{"compound": "(111)-oriented copper with a clean surface", "system": "etch step SF6(g) → F (on 2 Cu) + F (on 3 Cu) + SF4 (on 1 Cu), where the SF4 is held only through its F, with no bond from its S to the surface (SF6 breaking its S-F bond), simulation cell with a 0.88 nm² cross-section parallel to the surface", "method": "RPBE//r²SCAN+rVV10", "remark": "not checked against measurements; a structure isn't fully relaxed", "activation energy E_a, referenced to the adsorbed state [eV]": 0.57, "energy of the TS referenced to the separated reactants [eV]": 0.74, "activation energy of the reverse reaction [eV]": 1.81, "effective activation energy E_a,eff (largest uphill climb from any state to a later one) [eV]": 0.74}
{"compound": "amorphous InGaZnO4", "system": "O atom (bonded to 1 In, 1 Ga and 1 Zn; 2.94 Å from the defect) at an O vacancy holding one H (charge +1; as H on metal; the missing O was bonded to 2 In, 1 Ga and 1 Zn; nearest metals Ga at 1.7 Å, In at 2.4 Å, Zn at 2.6 Å, In at 2.8 Å and Zn at 3.2 Å)", "method": "r²SCAN", "remark": "such values missed their lab check; a learned potential made the glass", "¹⁷O quadrupolar coupling constant C_Q [MHz]": 5.77, "EFG asymmetry parameter η": 0.40}
{"compound": "SiF2* → SiF* + F* on W(110)", "method": "RPBE//rev-vdW-DF2", "E_TS − E_IS, with the adsorbed reactant as initial state [eV]": 0.18, "saddle-point energy with respect to the gaseous reactant [eV]": -1.82}
{"compound": "H/Ni(110) with 17.7 H atoms nm⁻² adsorbed on the originally clean surface", "system": "removal of one surface atom as Ni(g), simulation cell with a 0.68 nm² cross-section parallel to the surface", "method": "r²SCAN+rVV10", "remark": "not checked against measurements; an upper bound; its electronic state is in doubt", "removal energy of the most easily removed site found, with surface species providing any ligands [eV]": 5.12}
{"compound": "gas-phase reaction [TaEt5]2 → 2 TaEt5", "method": "ωB97M(2)//PBE0-D3(BJ)", "remark": "not checked against measurements; the dimer is a loose pair", "dissociation enthalpy at 298 K [kJ/mol]": -3.2}
{"compound": "a-InGaZnO (In:Ga:Zn = 1:1:4)", "system": "O atom (bonded to 1 Ga and 3 Zn; to 1 In, 1 Ga and 2 Zn without the defect; 3.07 Å from the defect) at interstitial H (charge -1; as a hydroxyl; nearest metals Zn at 2.2 Å, Zn at 2.3 Å, In at 2.5 Å, Zn at 2.7 Å and Zn at 2.9 Å)", "method": "r²SCAN", "remark": "such values missed their lab check; a learned potential made the glass; metals trap two of the electrons, and in HSE06 such forms are almost never as stable as charge +1; includes a lasting rearrangement of the glass; the sign means little, as η is near 1", "¹⁷O quadrupolar coupling constant C_Q [MHz]": -2.80, "EFG asymmetry parameter η": 0.91}
{"compound": "a-InGaZnO (In:Ga:Zn = 1:4:1)", "system": "O atom (bonded to 2 Ga and 2 Zn at 1.89 to 2.33 Å), pristine, quenched model 2", "method": "HSE06 on r²SCAN geometries", "remark": "such values missed their lab check; a learned potential made the glass", "¹⁷O quadrupolar coupling constant C_Q [MHz]": -3.80}
{"compound": "wurtzite ZnO with 33.3% Cd on the cation sublattice", "system": "zero stress, one Zn32Cd16O48 special quasirandom structure (SQS), single-domain", "method": "r²SCAN", "remark": "not checked against measurements", "piezoelectric modulus e33 [C/m²]": 1.41, "piezoelectric modulus e31 [C/m²]": -0.64, "piezoelectric modulus e15 [C/m²]": -0.52, "piezoelectric modulus e31,f of a laterally clamped film [C/m²]": -1.50}
{"compound": "gaseous B(OMe)", "system": "name: methoxoboron", "method": "binary-encounter-Bethe (BEB) theory on Hartree-Fock orbitals with an ωB97M-V threshold", "remark": "not checked against measurements", "total electron-impact ionization cross section at 10 eV [Å²]": 0.107, "total electron-impact ionization cross section at 12 eV [Å²]": 0.467, "total electron-impact ionization cross section at 15 eV [Å²]": 0.987, "total electron-impact ionization cross section at 20 eV [Å²]": 2.06, "total electron-impact ionization cross section at 30 eV [Å²]": 3.90, "total electron-impact ionization cross section at 50 eV [Å²]": 5.50}
{"compound": "clean α-Al2O3(0001)", "system": "C atom (bonded to H, O and 2 C) of intact adsorbed iPrOH, θ = 0.73 nm⁻²", "method": "r²SCAN+rVV10", "bond distance R(C–H) [Å]": 1.09, "bond distance R(C–O) [Å]": 1.48, "C–C bond length [Å]": 1.51, "height above the topmost non-hydrogen atom of the adsorbate-free surface [Å]": 3.2}
{"compound": "FeSi-type cobalt monosilicide", "system": "(111) single crystal, transport along [10-1], fully diffuse surface scattering (p = 0)", "method": "r²SCAN + a Boltzmann size-effect model", "remark": "not checked against measurements; its bulk resistivity comes from a calculation that missed its lab check; leaves out conduction by topological surface states", "ρ_film (5 nm, 295 K) [μΩ·cm]": 213, "ρ_film (10 nm, 295 K) [μΩ·cm]": 151, "ρ_film (20 nm, 295 K) [μΩ·cm]": 114}
{"compound": "gaseous SiHBr2I", "system": "name: dibromoiodosilane", "method": "binary-encounter-Bethe (BEB) theory on Hartree-Fock orbitals with an ωB97M-V threshold", "remark": "not checked against measurements", "total electron-impact ionization cross section at 10 eV [Å²]": 0.00975, "total electron-impact ionization cross section at 12 eV [Å²]": 0.729, "total electron-impact ionization cross section at 15 eV [Å²]": 3.27, "total electron-impact ionization cross section at 20 eV [Å²]": 7.48, "total electron-impact ionization cross section at 30 eV [Å²]": 12.4, "total electron-impact ionization cross section at 50 eV [Å²]": 15.5}
{"compound": "(001)-oriented rock-salt SrO/BaO superlattice", "system": "1 cation planes alternating with 1, at zero stress, P4mm space group, pseudo-cubic axes ordered a ≤ b", "method": "PBEsol", "remark": "the same calculation in r2SCAN+rVV10 missed its lab check; functionals disagree on whether it's polar; the cell is polar, so this may be a frozen ferroelectric's response", "soft-mode frequency (E ∥ a) [1/cm]": 92, "soft-mode frequency ω_s in the b direction [1/cm]": 92, "wavenumber of the soft transverse optical phonon polarised along c [1/cm]": 157, "soft-mode fraction of the ionic dielectric constant along a": 0.57, "relative contribution of the soft mode to the lattice dielectric constant along b": 0.57, "soft-mode fraction of the ionic dielectric constant along c": 0.39}
{"compound": "clean (110) facet of Mo", "system": "triisobutylaluminium adsorbed, cell footprint 1.54 nm²", "method": "r²SCAN+rVV10", "dipole moment change per cell upon adsorption (positive end outward = positive) [e Å]": 0.79, "ΔΦ_ads [eV]": -0.96, "zero-point energy (ZPE) contribution to the adsorption energy [eV]": -0.11, "adsorption entropy ΔS_ads at 250 °C and 1 bar, harmonic approximation [J/(mol K)]": -244}
{"compound": "intermetallic TaNi3", "space_group": "Pmmn", "system": "geometry optimized at the r²SCAN level, axis convention a < c < b", "method": "LAK + Boltzmann transport with a constant mean free path", "remark": "not checked against measurements", "transverse ordinary magnetoresistance Δρ/ρ_0 (three-axis mean, B × mean free path = 100 T·nm) [%]": 0.89, "transverse ordinary magnetoresistance Δρ/ρ_0 (three-axis mean, B × mean free path = 1000 T·nm) [%]": 28, "orbital Δρ/ρ (B ∥ I, three-axis average, Bℓ = 100 T nm) [%]": 0.40, "orbital Δρ/ρ (B ∥ I, three-axis average, Bℓ = 1000 T nm) [%]": 8.5}
{"compound": "a-InGaZnO (In:Ga:Zn = 1:3:2)", "system": "In atom (with a share of the trapped electrons; neighbours O at 2.08, 2.19 and 2.37 Å; nearest metal Ga at 2.71 Å; 2.96 Å from the defect) at an O vacancy holding one H (charge -1; as H on metal; the missing O was bonded to 1 In and 2 Ga; nearest metals Ga at 1.8 Å, Ga at 2.0 Å, Ga at 2.8 Å, In at 3.0 Å and Zn at 3.3 Å)", "method": "r²SCAN", "remark": "such values missed their lab check, which had only other elements; a learned potential made the glass; metals trap two of the electrons, and in HSE06 such forms are almost never as stable as charge +1; includes a lasting rearrangement of the glass; the sign means little, as η is near 1", "¹¹⁵In quadrupolar coupling constant C_Q [MHz]": 412, "EFG asymmetry parameter η": 0.91}
{"compound": "polar orthorhombic (Pca21) Hf0.5Zr0.5O2 with Y on 6.25% of the cation sites and F on 3.12% of the anion sites", "system": "stress-free, one quasi-random Hf15Zr15Y2O62F2 cell, single domain, axis 1 the long one and 3 along the polarization as counted from fluorite", "method": "r²SCAN+rVV10", "remark": "not checked against measurements", "elastic modulus C11 [GPa]": 380, "elastic modulus C22 [GPa]": 391, "elastic modulus C33 [GPa]": 380, "elastic modulus C23 [GPa]": 129, "elastic modulus C13 [GPa]": 114, "elastic modulus C12 [GPa]": 149}
{"compound": "hydrogenated amorphous silicon nitride (SiN:H) with 20% H (modelled as Si44N62H26)", "system": "reaction Si-H + CH3OH → Si-OCH3 + H2 of one molecule with one Si-H bond, at one 1.47 Å bond picked as typical, with the attacked Si bonded to H at 1.47, N at 1.69, N at 1.70 and N at 1.71 Å, and the leaving H to 1 Si, at the transition state", "method": "r²SCAN+rVV10", "remark": "the glass is a bond-switching model", "atoms-in-molecules (AIM) charge on the Si undergoing attack [e]": 3.07, "net Bader charge on the departing H [e]": -0.50, "AIM charge on the oxygen atom from the reactant molecule [e]": -1.27, "QTAIM charge of the transferred H atom [e]": 0.41}
{"compound": "layered hexagonal (held flat) Al0.75Sc0.25N with Y on 8.33% of the cation sites", "system": "clamped to the wurtzite phase's (0001) plane at +2% biaxial strain, one quasi-random Al32Sc12Y4N48 cell", "method": "HSE06 on r²SCAN+rVV10 geometries", "remark": "not checked against measurements", "highest occupied eigenvalue with the wurtzite film's set to zero (anion alignment) [eV]": 1.07, "energy of the lowest unoccupied state measured from the wurtzite film's, with the anions as the common reference [eV]": -0.48}
{"compound": "HfZrO4 (HZO)", "space_group": "Pc", "system": "Mg_Hf, polar orthorhombic phase, Hf and Zr in alternate (001) planes, charge -1, spin 1/2, about C1 symmetry, nucleus: O with 1 Hf at 1.99 Å, 1 Zr at 2.08 Å and 1 Mg at 2.16 Å, 2.67 Å from the atom with the most spin", "method": "r²SCAN on HSE06 geometries", "oxygen-17 quadrupole coupling constant (QCC) [MHz]": -0.74, "Voronoi spin population of the atom [electrons]": 0.059}
{"compound": "amorphous SiO2 with 4.1 OH per nm²", "system": "C atom (in C12H31MoN4; bonded to 3 H and N; one of 4 alike) of reacted Mo(NtBu)2(NMe2)2 (turned into C12H31MoN4 (with H from the slab, on O)), coverage 0.34 per nm²", "method": "PBEsol ΔSCF on r²SCAN+rVV10 geometries", "remark": "its lab check passed, but had no case like this; one small patch, and a learned potential made the glass; the surface is metastable, as it has a lower form; other products may be lower", "C 1s binding energy (referenced to the vacuum level of the adsorbate-free surface, calibrated to one measured line) [eV]": 290.69}
{"compound": "interstitial hydrogen in amorphous indium gallium zinc oxide (In:Ga:Zn = 1:2:1)", "system": "site-averaged (4 sites) with 1 In + 1 Zn in the surrounding shell", "method": "HSE06", "remark": "a learned potential made the glass; not checked against measurements; in r2SCAN it would probably ionise first at some sites", "E_a,min of a single metal-to-metal H hop, q = -1 [eV]": 0.71}
{"compound": "(0001)-oriented β-Si3N4 with 6.0 NH2 and 6.0 NH surface species per nm²", "system": "band of the antisymmetric N-H stretch of weakly hydrogen-bonded NH2 bonded to Si (2 modes per cell) at the reacting site after the step N-H* + Hf(MeCp)2Me(OMe) → N-Hf(MeCp)2(OMe)* + CH4, cell covering 1.5 square nanometres", "method": "r²SCAN+rVV10", "remark": "such values missed their lab check in r2SCAN+rVV10; the product may have lower forms; rough for a hydrogen-bonded group", "anharmonicity-corrected wavenumber (Morse model) [1/cm]": 3435}
{"compound": "Al substituting for Ni in amorphous Ni55W45", "system": "averaged over sites", "method": "RPBE on r²SCAN geometries", "remark": "not checked against measurements; a learned potential made the glass; only 2 sites gave a value; sites were chosen for an easy hop of the host's atom", "attractive interaction energy with a neighbouring Ni vacancy (negative if repulsive) [eV]": -0.07}
{"compound": "HF-induced Hf–O bond scission in HfF3-OSi(OH)3 (a cluster representing hafnium silicate) in water", "system": "3 additional explicit H₂O, etchant at 1 mol L⁻¹, path starting with binding of the new group at the metal center", "method": "r²SCAN-D4/SMD//B3LYP-D4", "remark": "this method missed its lab check; includes the metal's uptake of water; the metal may hold too few waters; forms with a further bridge, which can be much lower, were left out", "Gibbs free energy of the reactant complex relative to the separated reactants at 25 °C [kJ/mol]": -81.1, "Gibbs free energy change at 25 °C from the separated reactants to transition state 1 (Hf-F bond-forming step) [kJ/mol]": -39.2, "Gibbs free energy of the first intermediate (bond intact, new non-water ligand on the metal) relative to the separated reactants at 25 °C [kJ/mol]": -47.0, "Gibbs free energy of the second intermediate (bond intact, new non-water ligand on the metal) relative to the separated reactants at 25 °C [kJ/mol]": -82.9, "relative Gibbs energy of IM3 (bond unbroken, new non-aqua ligand on the metal center, separated reactants = 0, 25 °C) [kJ/mol]": -91.8, "fourth transition-state free energy with respect to infinitely separated reactants (hafnium–oxygen bond cleavage, 25 °C) [kJ/mol]": -69.4}
{"compound": "beta-Ga2O3", "space_group": "C2/m", "system": "S on O's site, in its lowest form at each charge", "method": "DD-r²SCAN", "remark": "not checked against measurements", "lowest eigenvalue of the elastic dipole tensor in charge state 0 (positive for lattice expansion) [eV]": 10.7, "second-largest principal component of the elastic dipole tensor for charge state 0 (positive if the defect expands the lattice) [eV]": 13.6, "largest principal value of the elastic dipole tensor in charge state 0 (positive for lattice expansion) [eV]": 18.8}
{"compound": "(111)-oriented TiN with O on every N site of the next growth layer and H attached to one of every three such O atoms", "system": "C atom (in C7H18NSi, which has no bond to the surface; bonded to 3 H and Si; C-Si 1.87 Å) of reacted trimethyl(pyrrolidino)silane (turned into C7H18NSi (with H from the slab, with no bond to the surface)), θ = 1.08 nm⁻²", "method": "RPBE ΔSCF on r²SCAN+rVV10 geometries", "remark": "not checked against measurements; an idealized termination; other products may be lower; a charge-transfer final state, so the main line may lie higher", "core-level C 1s binding-energy shift (relative to C bonded to 3 H and Si in gaseous SiMe3(NC4H8), after adding the adsorbate-free surface's work function) [eV]": -0.15}
{"compound": "uncovered (0001) face of ruthenium", "system": "surface Ru atom (bonded to 9 Ru, and to Br of the adsorbate; level with the adsorbate-free surface's top heavy atom) beside intact adsorbed HBr, θ = 0.99 nm⁻²", "method": "PBEsol ΔSCF on r²SCAN+rVV10 geometries", "remark": "at best metastable, as a reacted form is lower", "E_B(Ru 3d5/2) (E_F = 0, calibrated to one experimental line) [eV]": 279.75, "E_B(Ru 3d5/2) − E_B(substrate Ru 3d5/2) [eV]": -0.25}
{"compound": "neon–phosphorus neutral-atom pair in isolation", "system": "lowest potential curve found, separated-atom asymptote set to zero", "method": "scalar-relativistic PBE0", "remark": "not checked against measurements", "interaction energy at a separation of 0.8 Å [eV]": 86.79, "interaction energy at a separation of 0.9 Å [eV]": 51.80, "interaction energy at a separation of 1 Å [eV]": 31.94, "interaction energy at a separation of 1.1 Å [eV]": 20.41, "interaction energy at a separation of 1.2 Å [eV]": 13.55, "interaction energy at a separation of 1.3 Å [eV]": 9.362}
{"compound": "free-standing ZrO2 slab (parent phase: cubic Fm-3m, orientation: (110), cation layers: 7)", "system": "unpassivated, symmetry enforced", "method": "r²SCAN+rVV10", "remark": "not checked against measurements; keeps its phase only while its symmetry is held", "eff. coordination no., cation layer 1 from the surface, avg. of both faces": 5.7, "eff. coordination no., cation layer 2 from the surface, avg. of both faces": 7.6, "eff. coordination no., cation layer 3 from the surface, avg. of both faces": 7.9, "eff. coordination no., cation layer 4 from the surface, avg. of both faces": 8.0}
{"compound": "gaseous SiO(OH)2", "system": "name: dihydroxooxosilicon", "method": "ωB97M-V//ωB97X-D3(BJ)", "remark": "not checked against measurements", "VIE [eV]": 11.00, "IE_ad [eV]": 10.35, "electron affinity (adiabatic) [eV]": 0.52, "vertical detachment energy of the anion [eV]": 1.75}
{"compound": "gas-phase electron-impact dissociative ionization ZrF2(OH)2 + e⁻ → OH⁺ + ZrF2(OH) + 2e⁻", "method": "CCSD(T)//ωB97X-D3(BJ)", "remark": "not checked against measurements", "thermodynamic threshold energy at 0 K [eV]": 18.46}